Relaxed structures from a DFT study of C on O's site next to interstitial Li in SiO2 (P3221)

They can include metastable forms, forms that only their symmetry keeps from distorting, and reference structures, such as a clean host or a free molecule. Many lattices were held, and may come from another functional. Learned potentials proposed many of the starting structures, and made any amorphous part.

A supercell with the defect (1 C, 1 Li, 95 O and 48 Si atoms, net moment 1 μB), relaxed in HSE06:
145
Lattice="-12.2981 4.2602 0 -2.4596 -12.7805 0 7.3788 4.2602 10.8321" pbc="T T T"
Si -3.639 -6.28 0.024
Si -10.959 -2.053 0.012
Si -6.084 -10.548 0.069
Si -1.11 -2.186 0.135
C -4.344 -1.587 0.344
O -4.596 -10.317 0.637
O -11.999 -6.073 0.583
O -7.079 -6.045 0.629
O -9.498 -1.833 0.648
O -11.934 2.473 0.636
O -7.035 2.528 0.572
O -2.181 -6.02 0.661
O -9.543 -6.788 1.118
O -2.153 -11.035 1.184
O -4.639 -6.773 1.197
O -12.005 -2.492 1.157
O -6.99 -2.44 1.169
O -9.474 1.787 1.162
O -4.594 1.936 1.325
O -2.008 -2.708 1.362
Si -3.611 -10.783 1.825
Si -10.987 -6.511 1.769
Si -6.105 -6.522 1.823
Si -1.157 -6.503 1.811
Si -8.463 -2.262 1.811
Si -3.523 -2.301 1.813
Si -10.926 2 1.822
Si -6.111 2.091 1.826
O -4.231 -3.625 2.39
O -6.628 0.685 2.403
O -11.506 -7.862 2.472
O -6.665 -7.878 2.489
O -1.685 -7.872 2.474
O -8.948 -3.646 2.478
O -11.455 0.623 2.46
O -1.666 0.615 2.473
O -10.907 -5.34 2.87
O -8.44 -1.118 2.946
O -3.549 -9.648 2.965
O -6.059 -5.388 2.968
O -1.066 -5.37 2.954
O -3.482 -1.198 2.994
O 1.406 -1.124 2.96
O -6.159 3.209 2.986
Si -7.615 -8.492 3.644
Si -2.622 -8.506 3.624
Si -9.972 -4.235 3.583
Si -5.125 -4.234 3.589
Si -0.119 -4.248 3.612
Si -7.515 0.034 3.585
Si -2.597 -0.017 3.633
Si -9.974 4.281 3.626
O -10.919 -3.081 4.179
O -1.053 -3.096 4.241
O -3.583 1.103 4.228
O -8.519 -7.362 4.338
O -3.58 -7.388 4.281
O -6.044 -3.099 4.256
O 1.363 1.14 4.27
O -8.462 1.152 4.252
O -4.154 -4.859 4.72
O -6.513 -0.559 4.694
O -1.682 -9.136 4.772
O -9.123 -4.881 4.786
O 0.794 -4.871 4.779
O -1.663 -0.605 4.81
O -9.047 3.65 4.783
O -4.216 3.598 4.759
Si 1.32 -6.271 5.395
Si -3.641 -6.224 5.398
Si -1.139 -2.002 5.421
Si -6.063 -1.942 5.391
Si -3.665 2.224 5.384
Si -8.53 2.263 5.42
Si 1.284 2.264 5.428
Si -8.6 -6.225 5.483
O -2.184 -5.977 6.031
O -9.535 -1.782 6.038
O -4.568 -1.754 5.98
O -2.196 2.476 5.99
O -7.123 -5.992 6.089
O 0.313 -1.76 6.067
O -7.076 2.501 6.069
O 2.734 2.486 6.085
O 0.264 -6.796 6.501
O -4.644 -6.674 6.589
O -2.145 -2.528 6.573
O 2.767 -2.505 6.577
O -7.038 -2.331 6.586
O -4.632 1.704 6.565
O 0.261 1.78 6.578
O -7.115 6.054 6.667
Si -6.106 -6.492 7.224
Si -1.173 -6.537 7.161
Si -8.551 -2.329 7.227
Si -3.614 -2.255 7.172
Si 1.307 -2.303 7.217
Si -6.08 1.966 7.22
Si -1.213 2.01 7.179
Si 3.702 1.971 7.269
O -1.748 -7.911 7.781
O -8.903 -3.714 7.836
O 0.778 -3.698 7.814
O -4.18 -3.619 7.835
O 3.199 0.543 7.845
O -1.709 0.634 7.846
O -6.622 0.61 7.878
O -4.133 4.909 7.886
O -3.558 -1.155 8.348
O -1.212 3.17 8.303
O -1.087 -5.455 8.355
O -6.077 -5.361 8.409
O 3.764 -5.389 8.357
O 1.352 -1.225 8.417
O -5.957 3.083 8.377
O 3.647 3.021 8.481
Si -0.237 4.277 8.942
Si -0.127 -4.331 8.988
Si -5.057 -4.248 9.016
Si 2.272 -0.056 9.027
Si -7.584 -0.03 9.008
Si -2.61 -0.033 9.005
Si -5.016 4.2 9.035
Li -7.823 -4.326 9.06
O 1.311 1.083 9.644
O -1.121 5.445 9.617
O -6.099 -3.199 9.693
O -1.048 -3.201 9.671
O 3.818 -3.139 9.702
O -3.546 1.065 9.709
O -5.971 5.271 9.767
O 1.224 -7.579 9.94
Si 4.009 3.63 9.915
O 0.836 -4.974 10.108
O -1.646 -0.685 10.119
O 0.668 3.612 10.09
O -4.12 -4.855 10.167
O -6.626 -0.664 10.159
O 3.215 -0.639 10.204
O -4.034 3.589 10.154
O 5.606 3.414 10.307
Si 1.304 2.278 10.743
Si -1.139 -2.052 10.796
Si -6.101 -2.017 10.829
Si -1.126 6.539 10.8
